Crystal & Symmetry & Theory & Remark & Formation energy per atom [eV atom⁻¹] \\
\hline
tetragonal LaLuScAu$_{3}$ & I4/mmm, tetragonal & r²SCAN & - & -0.87 \\
tetragonal Ge$_{2}$C$_{3}$ & I-4m2, tetragonal & TM & - & 0.60 \\
L12 TiIr3 & Pm-3m & RPA@r2SCAN & - & -0.74 \\
InAl3N2P2 & P3m1 & MS2 & - & -0.48 \\
trigonal NaScMnCl$_{6}$ & P312, trigonal & LDA & doubtful: it includes the strain energy of another functional's geometry & -1.92 \\
Ta3Rh5 & Amm2 & HSE & - & -0.65 \\
rhombohedral CsLaSSe & R3m, rhombohedral & PET-OMat-S (machine-learned potential) & - & -1.85 \\
tetragonal CaMgGe$_{2}$Al & I-4m2, tetragonal & GGA-PBEsol & - & -0.38 \\
GaAlSe3 & Cc & GGA-PBEsol & - & -0.68 \\
orthorhombic In$_{4}$AlP$_{4}$Bi & Imm2, orthorhombic & HSE & - & -0.29 \\
cubic Hf$_{3}$TaN & Pm-3m, cubic & SG4 & - & -0.75 \\
hexagonal MgHf$_{4}$InN$_{2}$ & P-6m2, hexagonal & r2SCAN+SOC & - & -1.04 \\
hexagonal LuAlSn & P-6m2, hexagonal & r²SCAN & - & -0.33 \\
trigonal CdZnSSe & P3m1, trigonal & r²SCAN & - & -0.84 \\
WTa3Se4Te4 & P3m1 & r2SCAN+rVV10 & - & -0.52 \\
hexagonal SrIn$_{5}$ & P6/mmm, hexagonal & PET-OMAD-S (machine-learned potential) & - & -0.25 \\